Calculated properties

Q: What does r2SCAN on HSE06 geometries give for the aluminum-fluorine pair (Al_Si–F_O) in HfO4Si (space group I41/amd, No. 141) (charge -1, spin 1/2, about Cs symmetry, nucleus: Al with 3 O at 1.70 Å and 1 F at 1.74 Å, part of the defect, 3.84 Å from the atom with the most spin) (remark: this charge is never the stable one)?
A: The ²⁷Al quadrupolar coupling constant is 14.7 MHz and the integrated spin magnetization in the atom's Voronoi volume is 0.001 electrons.

Q: What does DD-PBE0 on HSE06 geometries give for the magnesium-nitrogen pair (Mg_Al–N_O) in sapphire (Al2O3) (charge -1, spin 1/2, about C1 symmetry, nucleus: Al with 1 N at 1.88 Å and 5 O at 1.88 to 1.97 Å, 1.88 Å from the atom with the most spin)?
A: The ²⁷Al quadrupolar coupling constant is -5.88 MHz and the integrated spin magnetization in the atom's Voronoi volume is 0.003 electrons.

Q: What does DD-PBE0 on HSE06 geometries give for the boron-yttrium pair (B_Al–Y_Al) in wurtzite AlN (space group P63mc, No. 186) (charge +1, spin 1/2, about Cs symmetry, nucleus: Al with 4 N at 1.85 to 1.91 Å, 1.91 Å from the atom with the most spin, mean of 2 alike) (remark: the sign means little, as η is near 1)?
A: The ²⁷Al quadrupolar coupling constant is 5.18 MHz.

Q: What does PBEsol on HSE06 geometries give for the aluminum-tantalum pair (Al_Hf–Ta_Hf) in hafnium zirconium oxide (HfZrO4) (space group Pc, No. 7) (polar orthorhombic phase, Hf and Zr in alternate (001) planes, charge -1, spin 1/2, about C1 symmetry, nucleus: Al with 6 O at 1.89 to 2.12 Å, part of the defect, 3.75 Å from the atom with the most spin)?
A: The ²⁷Al quadrupolar coupling constant is 2.55 MHz and the integrated spin magnetization in the atom's Voronoi volume is 0.000 electrons.